Calculated properties

[HSE06@PBE] wulfenite (PbMoO4) (I41/a), (001) surface, 9.2 Å film: electron affinity = 3.93 eV
[PBEsol] Cs5AgSe2S (Cm): electron effective mass m* = 0.31 m₀
[PBEsol] Sn₃C₅ (P4̄3m): formation energy per atom = 1.13 eV atom⁻¹
[PBE] CuAl(112̄0) (R3̄m), 9.6 Å thick layer: N(E) within ~0.2 eV of EF = 0.375 states/eV per atom
[r²SCAN] BaCuO2 (Cmcm), (001) surface, 6.0 Å film: surface energy γ = 0.86 J/m^2
[r²SCAN] AgSc, (110)-cut slab, approximately 7 Å thick: N(E) within ~0.2 eV of EF = 1.042 states/eV per atom
[r²SCAN] GaAlI₆O₁₈ (P3): atomic volume = 14.5 Å³/atom
[PW91] B33 NiZr(001) (Cmcm), 10.2 Å thick layer: work function Φ = 3.36 eV
[PBEsol] NbPS (Immm): N(E) within ~0.4 eV of EF = 0.487 states/eV per atom
[PBEsol] MgBe₂Pb₂S₅(100) (C2/m), 6.4 Å thick layer: ionization energy = 5.39 eV
[PBE] LiSr3SbO6 (R-3c), Zn substituting for Li, 1 in 4: substitution energy E_sub = 3.45 eV
[PBE+D3(BJ)] In₂SeS (P3̄m1): atomic volume = 27.6 Å³/atom
[PBEsol] CoNiSi4 (C2/m), (100) surface, 12.3 Å film: surface energy γ = 1.55 J/m^2
[r²SCAN] LiSiNO(100) (Pca2₁), 13.1 Å thick layer: calculated band gap = 4.18 eV
[r²SCAN] SnCu₄P₁₀ (R3m), Ge-on-P substitution (Ge_{P}) (site 4 of 4), 5% Ge doping: unit-cell edge length a = 7.283 angstrom, unit-cell parameter c = 17.82 angstrom, average distance from the dopant site to its 3 nearest neighbors = 2.336 angstrom, volumetric strain based on volume per atom = 0.825 %
[PBEsol] SnGaAg₂(112̄0) (P6̄m2), 4.8 Å thick layer: N(E) within ~0.2 eV of EF = 0.439 states/eV per atom
[WC] CoMnGe₂ (P6/mmm): magnetization M = 0.41 μB per atom
[PBEsol] TiZrO₄(100) (Pmn2₁), 7.9 Å thick layer: electron affinity = 3.65 eV
[SevenNet-0 (machine-learned potential)] Ni₂HfSi₂(100) (I4/mmm), 5.6 Å thick layer: surface energy γ = 1.81 J/m^2
[HSEsol] Pb₅S₃Se₂(010) (Immm), 12.2 Å thick layer: calculated direct gap Eg,dir = 1.744 eV
[PBEsol] ScTaMnCo (P4mm), (110) surface, 10.8 Å film (remark: doubtful): N(E) within ~0.2 eV of EF = 1.121 states/eV per atom
[PBEsol] FeB-type TiSi(010), 3.6 Å thick layer: nearest-neighbor distance averaged over all atoms = 2.471 angstrom, slab thickness d between the centres of the outermost atoms = 2.096 angstrom, smallest interatomic separation = 2.385 angstrom
[HSE06] Sn2SiGe3 (Cm), (010) surface, 8.5 Å film, hydrogen-capped: calculated direct gap Eg,dir = 1.916 eV
[PET-OMat-S (machine-learned potential)] NiSe₂ (Pa3̄), neutral Ni-on-Se antisite (Ni_{Se}), nickel-rich, 24 atoms/cell: E_form = 0.85 eV